Computed values

Calculations on the gas-phase dissociation CMe2⁺ → CMe + CH3⁺ with ωB97M-V//ωB97X-D3(BJ) (remark: not checked against measurements) yield an E_diss at 0 K of 5.77 eV. Calculations on the fragmentation of gas-phase P(NCO)₃⁺ to NCO⁺ and neutral P(NCO)₂ with ωB97M-V//ωB97X-D3(BJ) (remark: not checked against measurements) yield an E_diss at 0 K of 6.24 eV. Calculations on the gas-phase dissociation InMe2(dmp)⁺ → InMe(dmp) + CH3⁺ (dmp: 3-dimethylaminopropyl) with ωB97M-V//ωB97X-D3(BJ) (remark: not checked against measurements) yield an E_diss at 0 K of 5.55 eV. Calculations on gas-phase fragmentation of the Ga(SiCl₃)Cl₂⁻ anion to GaCl₂⁻ and neutral SiCl₃ with ωB97M-V//ωB97X-D3(BJ) (remark: not checked against measurements) yield an E_diss at 0 K of 1.84 eV.